formula; space group; system; functional; d_min(F-Al) [Å]; F offset from the closest perfect-lattice Ni position (a vacancy) [Å]
Ni₂Al₃; P-3m1, No. 164; Fᵢ, lowest-energy site, F coordinated by 2 Al, host Ni atoms relaxed off their lattice sites; r2SCAN; 1.79; 1.16